Formula; System; Theory; Remark; ΔBE(Zr 3d) vs. defect-free bulk [eV]
baddeleyite (zirconia); C–Si defect pair (C_O–Si_Zr), charge +2, on the O site with 3 Zr at 2.05 to 2.16 Å, atom: Zr with 6 O at 2.04 to 2.29 Å and 1 C at 2.44 Å, 2.2 Å from the defect; HSE06 ΔSCF on r2SCAN geometries; such values missed their lab check, which had only other elements; -0.21